Calculated properties

r2SCAN+rVV10 with HSE06 band edges run on InGaAlSb3 (space group Imm2), Mg on Ga's site, in the growth that favours it most finished: defect formation energy E^f for a mid-gap Fermi level = 0.25 eV